First-principles data

* the 180° domain wall on (010) in polar orthorhombic (Pca21) Hf0.75Zr0.25O2, with the tetragonal pattern kept and the polar layers in register, cations ordered with one Zr in each 12-atom cell: r2SCAN+rVV10 (remark: not checked against measurements) calculated band gap (of a single domain, on the supercell's k-mesh) 4.70 eV, calculated band gap (with the walls, on the supercell's k-mesh) 4.60 eV, upward shift of the valence band top from its single-domain position 0.12 eV, E_c − E_c(single domain) 0.02 eV
* zinc-blende-type Al0.67Sc0.33N alloyed with La at a cation fraction of 4.17%, stress-free, Al30Sc16La2N48 SQS supercell, one configuration: DFT-LDA (remark: the same calculation in HSE06 missed its lab check) calculated band gap (counting any defect levels) 2.32 eV
* Al-doped antipolar o-Hf0.5Zr0.5O2 (Pbca), Al on 6.25% of cation sites, 1.56% compensating and 1.56% uncompensated V_O as fractions of O sites, stress-free, Hf15Zr15Al2O62 SQS supercell, one configuration: HSE06 on r2SCAN+rVV10 geometries (remark: not checked against measurements) ΔE vs. Pca2_1 15.0 meV per formula unit
* zinc-blende InAs in F-43m, Si on As's site: HSE r_min(Si–In), charge state q = 0 2.55 Å, Si off-site displacement, q = 0 0.00 Å
* Nd-doped tetragonal (P42/nmc) HfO2 with Nd on 18.8% of cation sites and compensating vacancies on 4.69% of O sites, stress-free, Hf26Nd6O61 SQS supercell, one configuration: DFT-LDA (remark: the same calculation in r2SCAN+rVV10 missed its lab check; the tetragonal cell is distorted, and is tetragonal only on average; nearer to cubic than to tetragonal) mean strain-clamped static permittivity, electronic plus ionic 28.2, lowest principal clamped static permittivity ε^S 24.2, ε_2^S (static, ε_1^S ≤ ε_2^S ≤ ε_3^S, principal values) 28.1, highest principal static relative permittivity at constant strain 32.3
* free pair of neutral sodium and antimony atoms, most stable electronic state found, E = 0 for the dissociated atoms: scalar-relativistic CCSD(T) (remark: not checked against measurements) two-body interaction energy at 1.8 Å separation 5.141 eV, two-body interaction energy at 2 Å separation 2.385 eV, two-body interaction energy at 2.2 Å separation 0.583 eV, two-body interaction energy at 2.4 Å separation -0.409 eV, two-body interaction energy at 2.6 Å separation -0.894 eV
* wurtzite GaN in No. 186, titanium on the gallium site, ground-state configuration in each charge state: HSEsol (remark: not checked against measurements) relaxation volume of the defect with charge 0 3.3 Å³, strain derivative of the formation energy in charge state 0 under tensile biaxial strain in the (001) plane -93 meV/%, strain sensitivity of the defect formation energy under [100] uniaxial tensile stress, signed minimum over orientations (q = 0) -37 meV/%, strain derivative of the defect formation energy for uniaxial stress along [100] (tensile strain positive), charge state 0, maximum over defect orientations -19 meV/%
* HfCuSi in Pnma, r2SCAN structure, axes b < a < c: HSE06 + Boltzmann transport with a constant mean free path (remark: the same calculation in r2SCAN missed its lab check) weak-field ordinary Hall coefficient at 295 K with the magnetic field along the a axis 2.85 ×10⁻¹⁰ m³/C, ordinary R_H at 295 K (H ∥ b, low-field limit, negative if electron-like) 4.12 ×10⁻¹⁰ m³/C, low-field ordinary Hall coefficient R_H at 295 K for B ∥ c 1.37 ×10⁻¹⁰ m³/C, direction-averaged initial slope dρ_H/dB of the ordinary Hall resistivity at 295 K (negative if electron-like) 2.78 ×10⁻¹⁰ m³/C
* polar orthorhombic (Pca21) HfO2 with Ca on 3.12% of the cation sites and compensating vacancies on 1.56% of the O sites, (001) film, 0% biaxial strain, Hf31CaO63 SQS cell, single domain, axis 1 = long axis, axis 3 ∥ P (fluorite reference): r2SCAN+rVV10 (remark: not checked against measurements) clamped-film piezoelectric coefficient d33,f along the film normal -3.26 pm/V
* beta-Si3N4, antimony on the nitrogen site, charge -1, spin 1/2, on the N site with 3 Si at a mean 1.74 Å, about Cs symmetry, nucleus: Si with 4 N at 1.73 to 1.74 Å, 4.59 Å from the atom with the most spin: r2SCAN on HSE06 geometries (remark: this charge is never the stable one) local spin population from Voronoi analysis 0.019 electrons
* aqueous conversion of [Sn(NH3)3(H2O)2]²⁺ (roughly square pyramidal, singlet) to [Sn(NH3)3(H2O)]²⁺ (seesaw, singlet), liquid water as the balancing species: ωB97M-V/SMD//B3LYP-D4 with no outer waters (remark: not checked against measurements) standard Gibbs energy change at 25 °C -5.1 kJ/mol
* HfCl4 adsorbed on α-cristobalite SiO2(101) with 4.9 F per nm², coverage 0.61 per nm², intact: rev-vdW-DF2//r2SCAN+rVV10 (remark: not checked against measurements) adsorption energy (negative if bound) -0.31 eV
* the aqueous cleavage of the Si-N bond of Si(OSiH3)3-NHSiH3 (a cluster model of silicon oxynitride) by HF2⁻, 3 further explicit waters, etchant at 1 mol/L, associative path: ωB97M-V/C-PCM//B3LYP-D4 (remark: this method missed its lab check; the change with temperature is unreliable; ωB97M-V's Si-N barriers are far below those from measured etch rates) log10 of the per-bond transition state theory rate in s⁻¹ at 80 °C in 1 M etchant 2.9
* gaseous InMe2(OH), name: hydroxodimethylindium: binary-encounter-Bethe (BEB) theory on Hartree-Fock orbitals with an ωB97M-V threshold (remark: not checked against measurements) ⟨σ_ion v⟩ for Maxwellian electrons at kT_e = 2 eV 2.3e-16 m³/s, ⟨σ_ion v⟩ for Maxwellian electrons at kT_e = 3 eV 2e-15 m³/s, ⟨σ_ion v⟩ for Maxwellian electrons at kT_e = 5 eV 1.4e-14 m³/s, ⟨σ_ion v⟩ for Maxwellian electrons at kT_e = 10 eV 7.4e-14 m³/s
* dissociative electron attachment to gas-phase TiF3 yielding TiF2⁻ + F: r2SCAN-D4//ωB97X-D3(BJ) (remark: not checked against measurements) thermodynamic threshold energy at 0 K 5.62 eV
* BaSn5 in No. 191, cell and coordinates from the r²SCAN meta-GGA: HSE06 + Boltzmann transport with a constant relaxation time (remark: the same calculation in r2SCAN missed its lab check on Hall coefficients for a constant mean free path; so anisotropic that a polycrystal's value can lie far from the mean) weak-field ordinary Hall coefficient at 295 K with the magnetic field along the a axis 2.01 ×10⁻¹⁰ m³/C, low-field ordinary Hall coefficient R_H at 295 K for B ∥ c -0.696 ×10⁻¹⁰ m³/C, direction-averaged initial slope dρ_H/dB of the ordinary Hall resistivity at 295 K (negative if electron-like) 1.11 ×10⁻¹⁰ m³/C